SOGGA predicts that Na3PuO4 in Fmmm has a magnetic moment of 0.38 μB/atom.
vdW-DF-C09 predicts that CrFe2Pd in Fm-3m (remark: not the ground state; doubtful) has a magnetic moment of 0.83 μB/atom.